DFT results

SrPdSb (space group I41md)
functional: DFT (LDA)
remark: doubtful: it includes the strain energy of another functional's geometry
enthalpy of formation: -0.9 eV per atom

AsRhSc (space group Pnma, No. 62)
functional: DFT-PBEsol
enthalpy of formation: -1.2 eV per atom

BGa7In2N10 (space group P1, No. 1)
functional: DFT-PBEsol
remark: doubtful: it relaxed to a cell whose proportions differ from the given one's by over 8%
enthalpy of formation: -0.5 eV per atom

La3ScO6 (space group Amm2)
functional: MACE-MPA-0 (machine-learned potential)
enthalpy of formation: -3.6 eV per atom

C3Nb5Se6Ta (space group Cm, No. 8)
functional: r²SCAN-L
remark: doubtful: it includes the strain energy of another functional's geometry
enthalpy of formation: -0.9 eV per atom

SnZnSe2 (space group P63mc), sheet, 1 layer
functional: r²SCAN-L
remark: doubtful: it includes the strain energy of another functional's geometry
enthalpy of formation: -0.5 eV per atom

C5NbZr4 (space group I4/mmm, No. 139)
functional: optB86b-vdW
enthalpy of formation: -0.9 eV per atom

FeGa5Ru4 (space group P4/mmm, No. 123)
functional: DFT (r2SCAN)
remark: doubtful: it includes the strain energy of another functional's geometry
enthalpy of formation: -0.3 eV per atom

ScTi3 (space group Pmmn, No. 59)
functional: DFT-PBEsol
enthalpy of formation: 0.0 eV per atom

Al5As2Sb3 (space group Cm)
functional: hybrid DFT (HSE06)
enthalpy of formation: -0.4 eV per atom

IrNi2PtSc2 (space group C2/m, No. 12)
functional: SOGGA
enthalpy of formation: -0.7 eV per atom

vanadium disilicide (VSi2) (space group Fddd, No. 70)
functional: WC
remark: doubtful: it includes the strain energy of another functional's geometry
enthalpy of formation: -0.2 eV per atom
expt.: VSi2 (P6222): formation enthalpy = -30 kcal/mol (298 K)

Al3RhSn2Y3 (space group P-62m, No. 189)
functional: DFT-PBEsol
enthalpy of formation: -0.8 eV per atom

InGa5Se5S (space group Cm)
functional: DFT (LDA)
remark: doubtful: it includes the strain energy of another functional's geometry
enthalpy of formation: -0.6 eV per atom

Ag4TiTe4 (space group I-42m)
functional: GAM
enthalpy of formation: -0.1 eV per atom

As4CdCs4Zn3 (space group I-42m, No. 121)
functional: DFT (LDA)
remark: doubtful: it includes the strain energy of another functional's geometry
enthalpy of formation: -0.4 eV per atom